Computed values

Formula & Symmetry & Case & Functional & Remark & Result & observed \\
\hline
Ba₃B₂C₄N₄ & C2/m, no. 12 & - & r2SCAN, of the electrons alone, at long wavelengths & - & birefringence Δn 0.646; n 2.285 & - \\
SrMg₂P₂ & P3̄m1, no. 164 & - & DFT (r2SCAN) & - & calculated Eg 1.81 eV & - \\
Th₂O₂NF & R3̄m, no. 166 & temperature: 300 & Boltzmann equation in PBEsol & - & directionally averaged lattice thermal conductivity κl at 300 K from the phonon BTE with PBEsol force constants 8.90 W/(m·K) & - \\
Ba2Al2GeSi & Pmm2 & - & rev-vdW-DF2 & - & mass density 4.29 g cm⁻³; D(EF) 0.52 per eV per atom & - \\
AgHgSbI6 & R3 & - & r2SCAN+rVV10 & - & magnetic moment per atom 0.00 Bohr magnetons per atom & - \\
Heusler Ru₂TaAl & Fm3̄m, no. 225 & - & DFT (r2SCAN) & - & E_f -0.83 eV per atom & - \\
Tl₂HgGaTe₅ & Imm2, no. 44 & - & r2SCAN+rVV10 & - & mass density 7.34 g cm⁻³; formation energy ΔEcp relative to the most competing phases 66 meV atom⁻¹; cohesive energy Ec 2.57 eV per atom; D(EF) 0.12 per eV per atom & - \\
Sr₂SnSe₄ & I4̄2d, no. 122 & - & r2SCAN+rVV10 & - & V/N 34.6 Å3/atom & - \\
BaCa₃TiN₄ & I4₁/a, no. 88 & - & DFT (r2SCAN) & - & magnetic moment per atom 0.00 Bohr magnetons per atom & - \\
Lu₂RhIr & P4/mmm, no. 123 & - & DFT (r2SCAN) & - & mass density 14.45 g cm⁻³; cohesive energy Ec 6.33 eV per atom; D(EF) 0.372 per eV per atom & - \\
Ta₃Ge & I4̄, no. 82 & - & DFT (r2SCAN) & - & mass density 14.79 g cm⁻³; formation energy ΔEcp relative to the most competing phases 19 meV atom⁻¹; cohesive energy Ec 7.25 eV per atom; D(EF) 0.61 per eV per atom & density 14.83 g/cm³ (Fe3P type, X-ray density, X-ray powder diffraction) \\
RbMgI3 & R-3 & - & r2SCAN+rVV10 & - & magnetic moment per atom 0.00 Bohr magnetons per atom & - \\
Li₃Sn & P6₃/mmc, no. 194 & - & r2SCAN, for the best-conducting or the mean polarisation & above a zero of ε1 at 2.06 eV that is too damped to count & lowest plasmon energy for the electric field along the most conductive direction or averaged over directions 11.67 eV & - \\
K₂LiAsF₆ & Fm3̄m, no. 225 & - & DFT (r2SCAN) & - & V/N 13.7 Å3/atom & - \\
Ti3Te2 & I4/mmm & - & r2SCAN+D4 & - & E_f -0.64 eV per atom & - \\
BaMgIn₃ & I4̄m2, no. 119 & - & r2SCAN+rVV10, for the best-conducting or the mean polarisation & - & lowest plasmon energy for the electric field along the most conductive direction or averaged over directions 10.66 eV & - \\
Cs₂Ti₂O₅ & C2/m, no. 12 & - & hybrid DFT (HSE06) & - & calculated Eg 5.17 eV & - \\
ReIrB₄ & P6̄m2, no. 187 & - & DFT (r2SCAN) & - & E_f -0.29 eV per atom & - \\
AcGaO₃ & Cm, no. 8 & - & DFT (r2SCAN) & - & ε_inf 3.93 & - \\
Mg₆N₂Te₃ & I4/mmm, no. 139 & - & DFT (r2SCAN) & - & mass density 4.30 g cm⁻³; cohesive energy Ec 3.31 eV per atom & - \\
Pb₂DyTaO₆ & Pnma, no. 62 & - & hybrid DFT (HSE06) & 4f levels left out & calculated Eg 3.78 eV & - \\
Ca2CdP2 & Cmc21 & - & a calculation of effective masses (r2SCAN on HSE06's structure, without spin-orbit coupling) & - & minimum eigenvalue of the hole effective-mass tensor 0.24 mₑ; hole effective mass in the heaviest direction 1.59 mₑ; VB1–VB2 splitting at the VBM 0.16 eV; smallest splitting between the lowest and next conduction bands near the conduction band minimum 0.00 eV; minimum energy spacing between the highest and second-highest valence bands near the band edge 0.10 eV; r2SCAN mean effective mass m* of the heavier carrier type 0.51 mₑ & - \\
ScAl₃O₃N₂ & R3m, no. 160 & - & DFT (r2SCAN) & - & E_f -2.66 eV per atom & - \\
CdHf(CN₂)₃ & P6̄c2, no. 188 & - & DD-r2SCANH with spin-orbit coupling & - & calculated Eg 4.44 eV & - \\